Simulation summary

Calculations on tetragonal MoPt2 [I4/mmm] with DFT (r2SCAN) yield a Fermi-level DOS projected onto Mo 4d orbitals (per eV per Mo atom) of 0.92 and a Fermi-level DOS projected onto Pt 5d orbitals (per eV per Pt atom) of 0.43.
With DFT (r2SCAN), we obtain for ScHf2Pd2 [P4/mbm] a Fermi-level DOS projected onto Sc 3d orbitals (per eV per Sc atom) of 1.17, a Fermi-level DOS projected onto Hf 5d orbitals (per eV per Hf atom) of 0.96 and a Fermi-level DOS projected onto Pd 4d orbitals (per eV per Pd atom) of 0.16.
Calculations on monoclinic MnCrS4 [P2/m] with r2SCAN+rVV10 yield a Fermi-level DOS projected onto Mn 3d orbitals (per eV per Mn atom) of 0.061, a Fermi-level DOS projected onto Cr 3d orbitals (per eV per Cr atom) of 0.58 and a Fermi-level DOS projected onto S 3p orbitals (per eV per S atom) of 0.36.
With DFT (r2SCAN), we obtain for tetragonal VNi9Al2 [P4/mmm] a Fermi-level DOS projected onto V 3d orbitals (per eV per V atom) of 0.21, a Fermi-level DOS projected onto Ni 3d orbitals (per eV per Ni atom) of 0.60 and a Fermi-level DOS projected onto Al 3p orbitals (per eV per Al atom) of 0.081.
Calculations on monoclinic Y5Te5Se2 [C2/m] with r2SCAN+rVV10 yield a Fermi-level DOS projected onto Y 4d orbitals (per eV per Y atom) of 0.32, a Fermi-level DOS projected onto Te 5s orbitals (per eV per Te atom) of 0.002, a Fermi-level DOS projected onto Te 5p orbitals (per eV per Te atom) of 0.033 and a Fermi-level DOS projected onto Se 4p orbitals (per eV per Se atom) of 0.018.
With DFT (r2SCAN), we obtain for La3Y2Mg [P4/mmm] a Fermi-level DOS projected onto La 5d orbitals (per eV per La atom) of 0.91, a Fermi-level DOS projected onto La 4f orbitals (per eV per La atom) of 0.090 and a Fermi-level DOS projected onto Y 4d orbitals (per eV per Y atom) of 0.65.
With DFT (r2SCAN), we obtain for cubic Sr3Rh4Pb13 [Pm-3n] a Fermi-level DOS projected onto Sr 4d orbitals (per eV per Sr atom) of 0.29, a Fermi-level DOS projected onto Rh 4d orbitals (per eV per Rh atom) of 0.52, a Fermi-level DOS projected onto Pb 6s orbitals (per eV per Pb atom) of 0.075 and a Fermi-level DOS projected onto Pb 6p orbitals (per eV per Pb atom) of 0.38.
Calculations on monoclinic Mg5Cu [C2/m] with DFT (r2SCAN) yield a Fermi-level DOS projected onto Cu 3d orbitals (per eV per Cu atom) of 0.053.
Calculations on rhombohedral Ca3ZnSc3S8 [R-3m] with DFT (r2SCAN) yield a Fermi-level DOS projected onto Ca 3d orbitals (per eV per Ca atom) of 0.24, a Fermi-level DOS projected onto Zn 3d orbitals (per eV per Zn atom) of 0.001, a Fermi-level DOS projected onto Sc 3d orbitals (per eV per Sc atom) of 0.79 and a Fermi-level DOS projected onto S 3p orbitals (per eV per S atom) of 0.024.
Calculations on tetragonal NiPtPoO6 [P4_2nm] with r2SCAN+U yield a Fermi-level DOS projected onto Ni 3d orbitals (per eV per Ni atom) of 0.043, a Fermi-level DOS projected onto Pt 5d orbitals (per eV per Pt atom) of 0.36, a Fermi-level DOS projected onto Po 6p orbitals (per eV per Po atom) of 0.003 and a Fermi-level DOS projected onto O 2p orbitals (per eV per O atom) of 0.12.
With DFT (r2SCAN), we obtain for rhombohedral TaMo2Fe9 [R-3m] a Fermi-level DOS projected onto Ta 5d orbitals (per eV per Ta atom) of 0.99, a Fermi-level DOS projected onto Mo 4d orbitals (per eV per Mo atom) of 1.13 and a Fermi-level DOS projected onto Fe 3d orbitals (per eV per Fe atom) of 0.59.
With DFT (r2SCAN), we obtain for tetragonal ScGa5Al [P4/mmm] a Fermi-level DOS projected onto Sc 3d orbitals (per eV per Sc atom) of 0.46, a Fermi-level DOS projected onto Ga 4s orbitals (per eV per Ga atom) of 0.11, a Fermi-level DOS projected onto Ga 4p orbitals (per eV per Ga atom) of 0.23 and a Fermi-level DOS projected onto Al 3p orbitals (per eV per Al atom) of 0.091.
Calculations on hexagonal Y7Cu3 [P6_3mc] with DFT (r2SCAN) yield a Fermi-level DOS projected onto Y 4d orbitals (per eV per Y atom) of 0.94 and a Fermi-level DOS projected onto Cu 3d orbitals (per eV per Cu atom) of 0.054.
Calculations on orthorhombic Ni3CoSe2S2 [Cmm2] with DFT (r2SCAN) yield a Fermi-level DOS projected onto Ni 3d orbitals (per eV per Ni atom) of 0.76, a Fermi-level DOS projected onto Co 3d orbitals (per eV per Co atom) of 0.37, a Fermi-level DOS projected onto Se 4p orbitals (per eV per Se atom) of 0.50 and a Fermi-level DOS projected onto S 3p orbitals (per eV per S atom) of 0.44.
Calculations on orthorhombic BaNiNp2S4 [Cmcm] with DFT (r2SCAN) yield a Fermi-level DOS projected onto Ba 5d orbitals (per eV per Ba atom) of 0.025, a Fermi-level DOS projected onto Ni 3d orbitals (per eV per Ni atom) of 0.24, a Fermi-level DOS projected onto Np 6d orbitals (per eV per Np atom) of 0.078, a Fermi-level DOS projected onto Np 5f orbitals (per eV per Np atom) of 0.16 and a Fermi-level DOS projected onto S 3p orbitals (per eV per S atom) of 0.034.
With DFT (r2SCAN), we obtain for tetragonal Ni3CuGa2 [P4/mmm] a Fermi-level DOS projected onto Ni 3d orbitals (per eV per Ni atom) of 0.58, a Fermi-level DOS projected onto Cu 3d orbitals (per eV per Cu atom) of 0.12, a Fermi-level DOS projected onto Ga 4s orbitals (per eV per Ga atom) of 0.042 and a Fermi-level DOS projected onto Ga 4p orbitals (per eV per Ga atom) of 0.25.
With DFT (r2SCAN), we obtain for monoclinic Zr2AgGa2 [C2/m] a Fermi-level DOS projected onto Zr 4d orbitals (per eV per Zr atom) of 0.75, a Fermi-level DOS projected onto Ag 4d orbitals (per eV per Ag atom) of 0.077, a Fermi-level DOS projected onto Ga 4s orbitals (per eV per Ga atom) of 0.009 and a Fermi-level DOS projected onto Ga 4p orbitals (per eV per Ga atom) of 0.21.
With DFT (r2SCAN), we obtain for SrCuAuP [P4/nmm] a Fermi-level DOS projected onto Sr 4d orbitals (per eV per Sr atom) of 0.21, a Fermi-level DOS projected onto Cu 3d orbitals (per eV per Cu atom) of 0.30, a Fermi-level DOS projected onto Au 5d orbitals (per eV per Au atom) of 0.047 and a Fermi-level DOS projected onto P 3p orbitals (per eV per P atom) of 0.66.
With DFT (r2SCAN), we obtain for orthorhombic MgMnB4 [Cmmm] a Fermi-level DOS projected onto Mn 3d orbitals (per eV per Mn atom) of 0.36 and a Fermi-level DOS projected onto B 2p orbitals (per eV per B atom) of 0.032.
With DFT (r2SCAN), we obtain for Ti5Al2 [C2/m] a Fermi-level DOS projected onto Ti 3d orbitals (per eV per Ti atom) of 0.80 and a Fermi-level DOS projected onto Al 3p orbitals (per eV per Al atom) of 0.23.
With DFT (r2SCAN), we obtain for Rh4Ir2Pd [R-3m] a Fermi-level DOS projected onto Rh 4d orbitals (per eV per Rh atom) of 1.25, a Fermi-level DOS projected onto Ir 5d orbitals (per eV per Ir atom) of 1.09 and a Fermi-level DOS projected onto Pd 4d orbitals (per eV per Pd atom) of 1.07.
Calculations on Zr3Pd2Zn9 [Immm] with DFT (r2SCAN) yield a Fermi-level DOS projected onto Zr 4d orbitals (per eV per Zr atom) of 0.98, a Fermi-level DOS projected onto Pd 4d orbitals (per eV per Pd atom) of 0.15 and a Fermi-level DOS projected onto Zn 3d orbitals (per eV per Zn atom) of 0.010.
With DFT (r2SCAN), we obtain for monoclinic Mg2AgZn6 [C2/m] a Fermi-level DOS projected onto Ag 4d orbitals (per eV per Ag atom) of 0.024 and a Fermi-level DOS projected onto Zn 3d orbitals (per eV per Zn atom) of 0.005.
With DFT (r2SCAN), we obtain for LaPd8In2 [C2/m] a Fermi-level DOS projected onto La 5d orbitals (per eV per La atom) of 0.47, a Fermi-level DOS projected onto La 4f orbitals (per eV per La atom) of 0.028, a Fermi-level DOS projected onto Pd 4d orbitals (per eV per Pd atom) of 0.23, a Fermi-level DOS projected onto In 5s orbitals (per eV per In atom) of 0.11 and a Fermi-level DOS projected onto In 5p orbitals (per eV per In atom) of 0.38.
With DFT (r2SCAN), we obtain for orthorhombic ZrP2 (zirconium diphosphide) [Pnma] a Fermi-level DOS projected onto Zr 4d orbitals (per eV per Zr atom) of 0.18 and a Fermi-level DOS projected onto P 3p orbitals (per eV per P atom) of 0.073.
Calculations on ScZr2ZnO [P4/mmm] with DFT (r2SCAN) yield a Fermi-level DOS projected onto Sc 3d orbitals (per eV per Sc atom) of 0.57, a Fermi-level DOS projected onto Zr 4d orbitals (per eV per Zr atom) of 1.00, a Fermi-level DOS projected onto Zn 3d orbitals (per eV per Zn atom) of 0.022 and a Fermi-level DOS projected onto O 2p orbitals (per eV per O atom) of 0.079.
Calculations on V2FeAl [I4/mmm] with DFT (r2SCAN) yield a Fermi-level DOS projected onto V 3d orbitals (per eV per V atom) of 0.55, a Fermi-level DOS projected onto Fe 3d orbitals (per eV per Fe atom) of 0.96 and a Fermi-level DOS projected onto Al 3p orbitals (per eV per Al atom) of 0.17.
Calculations on tetragonal CrN (chromium nitride) [I4/m] with DFT (r2SCAN) yield a Fermi-level DOS projected onto Cr 3d orbitals (per eV per Cr atom) of 0.78 and a Fermi-level DOS projected onto N 2p orbitals (per eV per N atom) of 0.11.
Calculations on tetragonal TiPt4Zn2Ga [P4/mmm] with DFT (r2SCAN) yield a Fermi-level DOS projected onto Ti 3d orbitals (per eV per Ti atom) of 0.91, a Fermi-level DOS projected onto Pt 5d orbitals (per eV per Pt atom) of 0.18, a Fermi-level DOS projected onto Zn 3d orbitals (per eV per Zn atom) of 0.006, a Fermi-level DOS projected onto Ga 4s orbitals (per eV per Ga atom) of 0.051 and a Fermi-level DOS projected onto Ga 4p orbitals (per eV per Ga atom) of 0.21.
Calculations on hexagonal Ca2LaAg6 [P6/mmm] with DFT (r2SCAN) yield a Fermi-level DOS projected onto Ca 3d orbitals (per eV per Ca atom) of 0.37, a Fermi-level DOS projected onto La 5d orbitals (per eV per La atom) of 1.32, a Fermi-level DOS projected onto La 4f orbitals (per eV per La atom) of 0.14 and a Fermi-level DOS projected onto Ag 4d orbitals (per eV per Ag atom) of 0.032.
Calculations on orthorhombic Y2In3Si [Pmm2] with DFT (r2SCAN) yield a Fermi-level DOS projected onto Y 4d orbitals (per eV per Y atom) of 0.63, a Fermi-level DOS projected onto In 5s orbitals (per eV per In atom) of 0.052, a Fermi-level DOS projected onto In 5p orbitals (per eV per In atom) of 0.20 and a Fermi-level DOS projected onto Si 3p orbitals (per eV per Si atom) of 0.14.
Calculations on monoclinic ZrSiP2 [Pm] with DFT (r2SCAN) yield a Fermi-level DOS projected onto Zr 4d orbitals (per eV per Zr atom) of 0.022, a Fermi-level DOS projected onto Si 3p orbitals (per eV per Si atom) of 0.009 and a Fermi-level DOS projected onto P 3p orbitals (per eV per P atom) of 0.007.